Calculated properties

Task: estimate the SG4 result for a (10-11)-oriented surface of InPd6La2 (space group P-3m1, trigonal) (thickness t = 7.7 Å) (remark: doubtful: it includes the strain energy of another functional's geometry).
Answer: surface energy per unit area 1.17 J m-2